Simulation summary

| compound | space group | case | functional | result |
|---|---|---|---|---|
| GeAsSe | C2/m, No. 12 | (1 0 0) facet | r2SCAN+rVV10 | specific surface energy 0.19 J/m² |
| Li₂Fe₂Si₃O₁₀ | P1, No. 1 | - | derived from the RPA on the spins' coupling (on r2SCAN+U's orbitals) | energy gain of the best antiparallel spin arrangement over parallel alignment in the random phase approximation 13 meV per magnetic atom |
| ZrTi4N | C2/c | - | r2SCAN | theoretical density 5.14 g/cm3; decomposition energy (negative if stable) 54 meV/atom; atomization energy per atom 5.55 eV atom⁻¹; D(EF) 0.60 per eV per atom |
| CaPbTi₂O₆ | R3, No. 146 | - | HSE06 | calculated min. direct gap 3.67 eV |
| Sc2Ni2Sn | Cmmm | (131) surface, no spin | r2SCAN | specific surface energy 1.46 J/m² |
| Sr₃As₄ | Fdd2, No. 43 | - | diffusion Monte Carlo on cohesion (with LDA's fixed nodes, against r2SCAN+rVV10) | change in cohesive energy on going from DFT to diffusion QMC -0.29 eV atom⁻¹ |
| ordered AgIn₀.₅Ga₀.₅Te₂ | I4̄, No. 82 | - | r2SCAN | shear modulus μ 16 GPa; modulus of elasticity 42 GPa |
| Ba2NF | R-3m | - | HSE06 | calculated band gap Eg 1.91 eV |